DFT results

When a neutral Nb-on-Te antisite (Nb_{Te}) (site 2 of 3) in NbHfSeTe3 (Pm, no. 6) (24-atom supercell, referenced to the pure elements) is calculated with PET-OMAD-S (machine-learned potential) (remark: doubtful: it includes the strain energy of another functional's geometry), the energy of formation is 3.42 eV.

When the (100) surface of Ta2Si (Pnma) (10.1 Å film) is calculated with HSE12s (remark: doubtful: it includes the strain energy of another functional's geometry), the surface energy is 3.56 J m⁻².

When a neutral Ni-on-Pd antisite (Ni_{Pd}) (next to 2 Ni, 2 Pd and 8 Pt) in NiPd3Pt4 (C2/m, no. 12) (32 atoms/cell) is calculated with SOGGA, the DOS within ~0.4 eV of E_F is 1.559 states/eV per atom, the spin polarisation near the Fermi level is -21.70 %, the net spin magnetic moment per cell is 9.079 Bohr magnetons and the highest spin moment of any atom is 0.844 Bohr magnetons.

We ran LDA on Sn2Mg2GeO8 (100) (C2/m, no. 12) (thickness t = 5.0 Å) (remark: doubtful: it includes the strain energy of another functional's geometry) and found that its surface energy is 0.84 J m⁻².

When Al6Ga2Fe (10-10) (P-62m, no. 189) (thickness t = 6.1 Å) is calculated with MS-B86bl (remark: doubtful: it includes the strain energy of another functional's geometry), the surface energy is 0.90 J m⁻².

We ran HSE06 on the (010) surface of La3Pt3P2 (Cmcm) (11.0 Å film) and found that its DOS within ~0.2 eV of E_F is 0.330 states/eV per atom.

We ran HISS on the (11-20) surface of AgCuF6 (R-3) (5.2 Å film) and found that its electron affinity (EA) is 8.74 eV.

When Co3Ir2 (I4/mmm, no. 139) is calculated with r2SCAN (remark: doubtful; without LO-TO splitting), the highest-frequency Γ mode without LO–TO splitting is 232 1/cm.

We ran PET-OMat-S+D3(BJ) (machine-learned potential) on the (100) surface of Sr2ZnWO6 (I4/m) (11.1 Å film) and found that its surface energy is 1.36 J m⁻².

We ran HSE06 on ordered BaSrSi0.25Ge0.75 (P-43m, no. 215) and found that its calculated band gap is 0.56 eV.

We ran HSE06 on substitutional Ba (Ba_{Nb}) in body-centered cubic Nb (doped with 3.12% barium) and found that its DOS within ~0.4 eV of E_F is 1.092 states/eV per atom.

We ran r2SCAN on AlZr2Mg (I4/mmm, no. 139) and found that its cell parameter a is 4.404 angstrom and its lattice constant c is 8.429 angstrom.